Within LDA on r²SCAN+rVV10 geometries, a free-standing (-111) film of 6 cation layers cut from monoclinic (P21/c) Hf0.5Zr0.5O2 (Hf and Zr in alternate planes, 2×1 cell, bare, doped with 1 Si for Hf per 88 Å² cell, dopants in the second cation layer) (remark: not checked against measurements) is found to have an energy of solution of silicon from α-cristobalite, releasing monoclinic HfO2 of 2.010 eV per Si and a vacuum-level offset of the doped film minus that of the undoped film (dopant-side face relative to the opposite face) of -0.15 eV.